DFT results

We ran RPA@r2SCAN on trigonal SiP in P-3m1 and found that its E_f is -0.17 eV atom⁻¹. In experiments on SiP (Cmc21), the formation enthalpy is -61.9 kJ/mol (298 K).

When delafossite PdCoO2 in R-3m is calculated with PBEsol, the E_f is -0.91 eV atom⁻¹.